Calculated properties

Crystal  Symmetry  Case  Method  Remark  Result
Zr4AuGaN2  P-6m2  neutral Ga vacancy, 32-atom cell  HSE06 hybrid DFT  -  density of states within about 0.4 eV of the Fermi level 0.422 states/eV per atom
In3Au2SbP4  Cm  -  DFT (PBEsol)  -  density of states within about 0.4 eV of the Fermi level 0.463 states/eV per atom
Na₂TcI₆  R-3, no. 148  iodine-site bromine, 1 out of 24  optB88-vdW  -  density of states within about 0.4 eV of the Fermi level 0.832 states/eV per atom
Mg₄Ag₃Ga  P4/mmm, no. 123  -  DFT-LDA  -  density of states within about 0.4 eV of the Fermi level 0.305 states/eV per atom
hafnium disilicide (HfSi₂)  C2/c, no. 15  hafnium-site indium, 1 out of 10  HSE06 hybrid DFT  -  density of states within about 0.4 eV of the Fermi level 0.236 states/eV per atom
PdCuP₂O₇  C2, no. 5  oxygen-site fluorine (site 3 of 4), 1 out of 21  r2SCAN meta-GGA  not the ground state  density of states within about 0.4 eV of the Fermi level 0.118 states/eV per atom; spin polarisation near the Fermi level -97.10 %; net spin moment of the cell 2 μB; largest spin moment on one atom 0.616 μB
Ca3InNSb2  Immm  -  DFT (PBEsol)  -  density of states within about 0.4 eV of the Fermi level 0.163 states/eV per atom
SnGe13  P1  Ga substituting for Ge (site 12 of 13), 1 in 26  DFT (PBEsol)  -  density of states within about 0.4 eV of the Fermi level 0.141 states/eV per atom